Simulation summary

Formula  Symmetry  Method  ΔHf [eV/atom]
trigonal Co1 Ga2 Rh3  P3̄m1  PET-OMat-S (machine-learned potential)  -0.41